W(CO)6 adsorbed on aminated monoclinic HfO2(001), with 3.8 bridging NH2 and 3.8 bridging OH per nm² (coverage 0.95 per nm², intact) was studied in rev-vdW-DF2//r2SCAN+rVV10 (remark: not checked against measurements; the surface is metastable, as it has a lower form; at best metastable, as a reacted form is lower in r2SCAN+rVV10), where its E_ads (negative for stable adsorption) equals -0.44 eV. SiH2I2 adsorbed on Co/Si-terminated CoSi(100) precovered with 20.5 Co per nm² (1.17 nm² cell) was studied in rev-vdW-DF2 (remark: this method missed its lab check on clean surfaces; an adsorbed state may be short-lived; it may split as it lands), where its adsorption energy (negative values indicate binding) equals -1.47 eV. Within ωB97M-V//r2SCAN+rVV10, GeH4 adsorbed on chlorinated rutile TiO2(110), with 2.6 terminal Cl and 2.6 bridging Cl per nm² (coverage 0.87 per nm², intact) (remark: not checked against measurements; depends on the slab's thickness; at best metastable, as a reacted form is lower in r2SCAN+rVV10) is found to have an E_ads (negative for stable adsorption) of -0.64 eV. Within r2SCAN+rVV10//rev-vdW-DF2, monatomic chlorine adsorbed on the Si-terminated (112) facet of tetragonal-phase WSi2 after adsorption of 16.9 fluorine atoms per square nanometer (supercell area of 1.24 nm²) (remark: the same calculation in rev-vdW-DF2 missed its lab check on clean surfaces; the surface itself rearranges; the layer rearranges into a higher form than its reference, and a lower one may exist; the layer has a lower arrangement that the search missed; may include a further rebuilding of the surface) is found to have an adsorption energy (negative values indicate binding) of -2.78 eV and a ΔE_ads relative to the clean surface (positive = weaker adsorption) of 1.15 eV. MoF6 adsorbed on bare MgO(100) (coverage 0.71 per nm², intact) was studied in RPBE-D3//r2SCAN+rVV10 (remark: not checked against measurements; a bond of the surface opens), where its E_ads (negative for stable adsorption) equals -1.88 eV. SiHCl3 adsorbed on Si-terminated CoSi2(111) precovered with 1.3 iPr-amd per nm² (1.49 nm² cell, iPr-amd: N,N'-diisopropylacetamidinate) was studied in r2SCAN+rVV10//rev-vdW-DF2 (remark: the same calculation in rev-vdW-DF2 missed its lab check on clean surfaces), where its adsorption energy (negative values indicate binding) equals -0.42 eV. H2 adsorbed on Rh(111) precovered with 1.9 hfac per nm² (1.57 nm² cell, hfac: hexafluoroacetylacetonate) was studied in optB88-vdW//rev-vdW-DF2 (remark: the same calculation in rev-vdW-DF2 missed its lab check on clean surfaces), where its adsorption energy (negative values indicate binding) equals -0.37 eV. Within r2SCAN+rVV10, MoO2Cl2 adsorbed on bare IrO2(110) (coverage 0.83 per nm², intact) (remark: this method missed its lab check; the thin slab distorts; at best metastable, as a reacted form is lower in r2SCAN+rVV10) is found to have an E_ads (negative for stable adsorption) of -2.92 eV. SiH4* on Mo3Si(110) (Si-terminated) with 8.9 Cl per nm² pre-adsorbed (supercell area of 1.35 nm²) was studied in rev-vdW-DF2 (remark: this method missed its lab check on clean surfaces), where its adsorption energy (negative values indicate binding) equals -0.17 eV. CH3CH2OH adsorbed on Ir(111) precovered with 7.8 CO per nm² (1.03 nm² cell) was studied in rev-vdW-DF2 (remark: this method missed its lab check on clean surfaces; the layer rearranges into a higher form than its reference, and a lower one may exist), where its adsorption energy (negative values indicate binding) equals -0.55 eV and its ΔE_ads relative to the clean surface (positive = weaker adsorption) equals 0.23 eV. Ti(N(CH3)2)2Cl2 adsorbed on Al-terminated Al3Ti(110) precovered with 2.9 CH3CH(CH2)CH3 per nm² (supercell area of 1.4 nm²) was studied in RPBE//rev-vdW-DF2 (remark: the same calculation in rev-vdW-DF2 missed its lab check on clean surfaces; the layer rearranges into a higher form than its reference, and a lower one may exist; the search may have missed a lower arrangement of the layer), where its adsorption energy (negative values indicate binding) equals 2.39 eV and its ΔE_ads relative to the clean surface (positive = weaker adsorption) equals 2.55 eV. cyclo-[CH2CH2CH2CHCH] on Al-terminated NiAl(100) was studied in optB88-vdW//rev-vdW-DF2 (remark: the same calculation in rev-vdW-DF2 missed its lab check), where its adsorption energy (negative values indicate binding) equals -1.88 eV and its E_f (vs. CH4(g), H2(g)) equals 2.92 eV.